Computed values

| Compound | Space group | Case | Theory | Remark | Result |
|---|---|---|---|---|---|
| Li2CaZnSb2 | P-4m2 | - | LDA | doubtful: it includes the strain energy of another functional's geometry | formation energy per atom -0.53 eV/atom |
| MgYNO | P4/mmm, #123 | - | r²SCAN | - | crystal density 4.691 g/cm^3; mean nearest-neighbour distance 2.257 Å; cell length a 3.351 Å; length of lattice vector c 4.515 Å; average nearest-neighbor distance at the 6-coordinate Y site 2.332 Å |
| Ni2PdSn | Cmcm, #63 | in the Ni2AuSn lattice | HISS | - | computed band gap 0.00 eV |
| Sr2AsI | R-3m, #166 | - | PET-OMAD-S (machine-learned potential) | - | formation energy per atom -1.52 eV/atom |
| InSn | P63/mmc, #194 | - | HSE | without LO-TO splitting | maximum zone-center phonon frequency (no LO-TO splitting) 129 1/cm |
| CaRhCl6 | R-3m | - | r²SCAN | - | DOS within ~0.2 eV of EF 1.550 states/eV per atom; c11 7.27 GPa; c12 3.52 GPa; c13 7.06 GPa; c33 56.14 GPa; c44 5.00 GPa |
| V2Ir3Mg | P4/mmm, #123 | in the V2Ir3Al lattice | TM | - | DOS within ~0.2 eV of EF 0.894 states/eV per atom |
| SrVF6 | R-3m, #166 | - | HSE | - | cell length a 7.200 Å; length of lattice vector c 6.924 Å; crystal density 4.048 g/cm^3; mean nearest-neighbour distance 1.939 Å; minimum distance from F to its nearest neighbors 1.833 Å; distance from F to its farthest first-shell neighbor 1.833 Å |
| Sn4SSe2Te | P2/m, #10 | - | PET-MAD-S 1.6 (machine-learned potential) | - | Voigt–Reuss–Hill shear modulus 24.17 GPa; VRH Young's modulus 61.83 GPa; Poisson's ratio (Voigt–Reuss–Hill average) 0.279; polycrystalline longitudinal sound velocity 3.667 km/s; transverse wave speed cT in a polycrystalline solid 2.031 km/s; ΘD (elastic) 221.7 K |
| Cd6SSe2Te3 | Pm, #6 | - | r²SCAN | - | average volume per atom 31.2 Å3/atom |
| Cd2HgZnSe3S | Pmm2 | +1.2% biaxial strain in the (001) plane | r²SCAN | - | computed lowest direct bandgap 0.668 eV |
| ScZrPd6 | P4/mmm, #123 | - | HSE12 | - | computed band gap 0.00 eV |
| SrSF6 | C2/m | - | HSE | - | computed band gap 5.35 eV |
| NbMoB2 | Pmc21, #26 | - | LDA | - | formation energy per atom -0.69 eV/atom |
| TaSi3CGe3 | Pmm2, #25 | - | r²SCAN | without LO-TO splitting | maximum zone-center phonon frequency (no LO-TO splitting) 615 1/cm |
| AuGaSeTe | Cc, #9 | - | GGA-PBEsol | without LO-TO splitting | maximum zone-center phonon frequency (no LO-TO splitting) 225 1/cm |
| ScWN3 | Ama2, #40 | - | GGA-PBEsol | - | formation energy per atom -0.98 eV/atom |
| SrNiGeZn2 | Cmcm | - | MACE-MPA-0 (machine-learned potential) | - | average volume per atom 19.4 Å3/atom |
| HfTe | I41md, #109 | shear strain of +6.75% between the [110] and [001] directions | MACE-MPA-0 (machine-learned potential) | - | strain-induced change in total energy 22.61 meV per atom; τ_shear 4.563 GPa |
| LaYPt2 | Amm2, #38 | -0.8% (001) biaxial strain | MACE-MPA-0 (machine-learned potential) | - | average volume per atom 23.9 Å3/atom |
| Au4SnSiBi4 | Pm, #6 | -0.75% (001) biaxial strain | GGA-PBEsol | without LO-TO splitting | maximum zone-center phonon frequency (no LO-TO splitting) 319 1/cm |
| Cd2PbHgSTe3 | Pm, #6 | - | PET-OMAD-S (machine-learned potential) | - | formation energy per atom -0.29 eV/atom |
| KAuC2 | P42/mmc, #131 | +2.4% (001) biaxial strain | WC | - | computed band gap 2.16 eV |
| ordered InAs0.4Sb0.6 | R3m, #160 | +1.5% (11-20) biaxial strain | PET-OMAD-S (machine-learned potential) | - | average volume per atom 32.6 Å3/atom |
| Al3BN2P2 | P-4m2, #115 | under 4 GPa | PBE0-1/3 | - | computed lowest direct bandgap 2.439 eV |
| Hg3S2Se | C2/c, #15 | - | GGA-PBEsol | without LO-TO splitting | maximum zone-center phonon frequency (no LO-TO splitting) 338 1/cm |
| Ti2Pt2GeSi | R3m, #160 | - | HSE12s | - | computed band gap 1.52 eV |
| Mg2Cd3Se5 | I-4m2 | - | HSE | - | computed band gap 2.25 eV |
| CdRh2Al | Fm-3m | - | r²SCAN | - | wavenumber of the lowest-lying optical phonon at the Brillouin zone centre (negative if imaginary) 179.5 1/cm |
| ZnSe | - | - | SOGGA | - | signed birefringence (nε − nω) 0.000 |
| InSbTe3 | P21/m | on the lattice of BiSbTe3 | PBE0 | doubtful | computed lowest direct bandgap 1.416 eV |
| W6MoRh | Cmmm, #65 | - | HISS | - | computed band gap 0.00 eV |